First-principles data

When K4FeTe3 (potassium iron telluride) (P2_1/m, monoclinic) is calculated with r2SCAN+rVV10, the ΔEf is -0.94 eV per atom. We ran r2SCAN+rVV10 on GeRu2O7 (Pnna, orthorhombic) and found that its ΔEf is -1.28 eV per atom.